Relaxed structures from a DFT study of interstitial Ni in InAlP2 (P-4m2)

They can include metastable forms and reference structures, such as a clean host or a free molecule. Learned potentials proposed many of the starting structures, and made any amorphous part.

A periodic cell (Al12In12NiP24, charge +4), relaxed in DD-RSH-CAM with forces of up to 0.13 eV/Å left:
49
Lattice="-4.0164 -8.0328 -5.6938 4.0164 -8.0328 5.6938 -8.0328 4.0164 5.6938" pbc="T T T"
Ni -3.685 -7.983 -3.173
Al -6.028 -5.967 -2.858
P -2.047 -12.086 -1.586
P -6.006 -8.019 -1.586
P -1.994 -8.022 -1.594
P -6.019 -3.989 -1.537
P -1.995 -3.954 -1.543
In -4.022 -8.034 -0.003
In -8.028 -4.009 -0.013
In -4.013 -4.021 -0.023
P 0.009 -13.994 1.522
P -0.008 -10.04 1.53
P -7.997 -6.019 1.537
P -0.014 -5.984 1.515
P -8.001 -1.993 1.54
P 0.015 -1.984 1.502
P -3.991 -10.042 1.573
P -3.998 -6.018 1.587
P -4.003 -2.012 1.582
Al -6.014 -9.993 2.802
Al -1.98 -10.024 2.841
Al -9.977 -6.115 2.817
Al -6.01 -6.005 2.84
Al -1.98 -6.02 2.836
Al -6.012 -2.002 2.833
Al -2.001 -2.043 2.827
Al -9.959 -1.876 2.841
P -5.938 -12.019 4.061
P -6.008 -8.015 4.126
P -1.999 -8.023 4.15
P 1.967 -8.03 4.083
P -6.026 -4.002 4.131
P -2.01 -4.019 4.144
P -5.96 0.028 4.084
In -8.065 -7.924 5.577
In -7.952 -0.041 5.595
In -4.013 -8.021 5.671
In 0.008 -8.038 5.674
In -8 -4.005 5.708
In -4.011 -4.014 5.668
In -0.012 -4.016 5.666
In -4.014 -0.004 5.674
P -4.014 -6.014 7.242
P -4.011 -2.002 7.24
P 0.02 -6.021 7.257
Al -6.032 -6.013 8.505
Al -2 -6.004 8.486
Al -6.044 -2.023 8.49
In -3.978 -3.937 11.134

A periodic cell (Al12In12NiP24, charge +3, atomic moments summing to 2.4 μB), relaxed in DD-RSH-CAM:
49
Lattice="-4.0164 -8.0328 -5.6938 4.0164 -8.0328 5.6938 -8.0328 4.0164 5.6938" pbc="T T T"
Ni -3.944 -8.055 -2.892
Al -6.046 -5.947 -2.855
P -5.999 -8.042 -1.585
P -1.935 -8.043 -1.572
P -1.998 -12.091 -1.544
P -5.997 -3.996 -1.537
P -1.99 -3.979 -1.539
In -4.009 -12.047 0.001
In -8.005 -4.016 -0.004
In -4.003 -4.016 0
In -3.994 -8.025 0.073
P -3.981 -2.008 1.54
P 0.065 -2.014 1.522
P 0.049 -14.045 1.557
P -3.953 -10.05 1.55
P 0.024 -10.061 1.563
P -7.94 -6.03 1.568
P -3.961 -6.003 1.564
P 0.026 -6.009 1.559
P -7.958 -2 1.582
Al -5.938 -10.02 2.83
Al -9.935 -6.124 2.842
Al -2.011 -2.102 2.817
Al -1.969 -10.031 2.863
Al -5.938 -6.035 2.867
Al -1.97 -6.038 2.86
Al -5.943 -2.013 2.861
Al -9.941 -1.922 2.859
P -5.925 -12.04 4.092
P -1.981 -8.034 4.149
P 2.003 -8.028 4.116
P -6.01 -4.022 4.146
P -5.981 0.005 4.137
P -5.999 -8.042 4.153
P -1.988 -4.041 4.155
In -8.025 -7.997 5.662
In -3.994 -8.032 5.672
In 0.014 -8.034 5.69
In -7.97 -4.02 5.743
In -4.005 -4.026 5.676
In -8.01 -0.046 5.656
In -4.016 -0.008 5.697
P 0.035 -6.028 7.226
P -3.974 -6.029 7.291
P -3.957 -2.019 7.277
Al -6.003 -6.014 8.543
Al -1.935 -6.029 8.525
Al -5.998 -2.018 8.533
In -3.951 -3.975 11.194

A periodic cell (Al12In12NiP24, charge +1, atomic moments summing to 0.9 μB), relaxed in HSE06 with forces of up to 0.25 eV/Å left:
49
Lattice="-4.0164 -8.0328 -5.6938 4.0164 -8.0328 5.6938 -8.0328 4.0164 5.6938" pbc="T T T"
Ni -3.996 -7.935 -2.935
Al -6.013 -6.004 -2.853
P -1.977 -12.065 -1.562
P -1.974 -4.005 -1.553
P -5.985 -8.052 -1.538
P -1.975 -8.033 -1.543
P -5.981 -4.022 -1.542
In -3.974 -12.055 -0.003
In -8.015 -8.041 0.044
In -7.981 -4.022 0.006
In -3.973 -4.021 0
In -3.974 -8.044 0.088
P 0.042 -14.011 1.534
P 0.034 -10.052 1.547
P 0.03 -5.998 1.549
P -7.983 -2.015 1.545
P -3.983 -2.015 1.541
P -3.977 -10.072 1.563
P -7.986 -6.021 1.555
P -3.982 -6.008 1.561
P 0.031 -2.014 1.563
Al -5.984 -10.051 2.847
Al -9.98 -6.046 2.849
Al -9.972 -1.978 2.836
Al -5.98 -2.015 2.847
Al -1.969 -10.055 2.853
Al -5.983 -6.026 2.858
Al -1.974 -6.031 2.854
Al -2.005 -2.052 2.854
P -5.961 -12.056 4.139
P -5.958 -8.043 4.132
P -1.961 -8.043 4.133
P 2.018 -8.035 4.121
P -5.996 -4.016 4.144
P -5.958 0.001 4.134
P -1.973 -4.036 4.157
In -7.979 -7.978 5.619
In -7.981 -0.017 5.642
In -3.957 -8.037 5.696
In 0.034 -8.042 5.695
In -7.967 -4.004 5.726
In -3.984 -4.029 5.694
P -3.972 -6.03 7.239
P 0.035 -6.031 7.228
P -3.974 -2.024 7.246
Al -5.978 -6.029 8.524
Al -1.963 -6.027 8.532
Al -5.986 -2.012 8.526
In -3.981 -4.024 11.296

A periodic cell (Al12In12NiP24, charge +1, atomic moments summing to 1 μB), relaxed in DD-RSH-CAM with forces of up to 0.18 eV/Å left:
49
Lattice="-4.0164 -8.0328 -5.6938 4.0164 -8.0328 5.6938 -8.0328 4.0164 5.6938" pbc="T T T"
Ni -3.957 -7.887 -2.955
Al -6.017 -5.975 -2.862
P -2.006 -12.075 -1.563
P -6.004 -8.03 -1.565
P -1.955 -8.041 -1.564
P -6.002 -4.01 -1.545
P -1.986 -4.009 -1.545
In -8.027 -8.045 0.015
In -3.993 -8.042 0.039
In -8.016 -4.021 0.005
In -4.006 -4.029 0.003
P 0.059 -13.964 1.533
P -7.959 -6.034 1.548
P -7.958 -2.01 1.546
P -3.969 -2.019 1.549
P -3.96 -10.058 1.557
P 0.048 -10.046 1.56
P -3.953 -6.026 1.56
P 0.054 -6.015 1.559
P 0.055 -2.032 1.573
Al -5.965 -10.051 2.849
Al -9.946 -6.07 2.846
Al -9.935 -1.971 2.836
Al -1.956 -10.044 2.855
Al -5.955 -6.039 2.852
Al -1.95 -6.036 2.857
Al -5.962 -2.022 2.853
Al -1.988 -2.049 2.855
P -5.986 -12.06 4.137
P -5.982 -8.045 4.134
P -1.982 -8.041 4.135
P 2.021 -8.047 4.135
P -5.997 -4.03 4.134
P -1.991 -4.033 4.146
P -5.983 -0.006 4.135
In -8.027 -7.962 5.629
In -3.991 -8.032 5.696
In 0.006 -8.045 5.693
In -7.987 -4.015 5.713
In -4.002 -4.026 5.695
In 0.001 -4.026 5.697
In -8.008 -0.022 5.671
P -3.962 -6.03 7.25
P 0.036 -6.037 7.236
P -3.953 -2.023 7.249
Al -5.961 -6.034 8.534
Al -1.958 -6.034 8.539
Al -5.958 -2.029 8.534
In -3.997 -4.01 11.339

A periodic cell (Al12In12NiP24, charge +2, atomic moments summing to 1.6 μB), relaxed in r2SCAN with forces of up to 0.11 eV/Å left:
49
Lattice="-4.0164 -8.0328 -5.6938 4.0164 -8.0328 5.6938 -8.0328 4.0164 5.6938" pbc="T T T"
Ni -3.905 -8.028 -2.803
Al -6.052 -5.956 -2.835
P -5.951 -8.024 -1.593
P -1.985 -12.056 -1.546
P -1.973 -8.016 -1.535
P -5.991 -3.99 -1.528
P -1.975 -3.97 -1.541
In -3.992 -12.032 0
In -7.991 -3.987 0.022
In -3.982 -4 0.013
In -8.03 -8.02 0.059
In -4.026 -8.017 0.13
P -4 -1.991 1.546
P 0.033 -14.08 1.603
P -3.982 -10.058 1.574
P 0.023 -10.053 1.569
P -7.971 -5.996 1.564
P -3.984 -5.981 1.582
P 0.037 -5.971 1.579
P -7.981 -1.985 1.562
P 0.024 -1.958 1.588
Al -9.964 -6.062 2.847
Al -5.984 -10.029 2.863
Al -1.98 -10.027 2.87
Al -5.983 -6.014 2.882
Al -1.977 -6.015 2.87
Al -2.039 -2.053 2.856
Al -5.987 -2.001 2.862
Al -9.953 -1.934 2.854
P -5.952 -12.041 4.138
P -1.969 -8.022 4.143
P 2.012 -8.019 4.122
P -5.95 0.031 4.129
P -5.97 -8.032 4.156
P -6.004 -4.003 4.154
P -1.986 -4.019 4.16
In -7.99 -7.982 5.645
In -7.975 -0.01 5.643
In -3.96 -8.01 5.704
In 0.027 -8.017 5.698
In -3.993 -4.015 5.706
In -7.954 -3.993 5.751
P 0.029 -6.005 7.227
P -3.956 -2.004 7.247
P -3.974 -6.012 7.253
Al -5.977 -6.005 8.523
Al -1.964 -6.001 8.524
Al -5.969 -1.994 8.532
In -3.98 -3.986 11.27
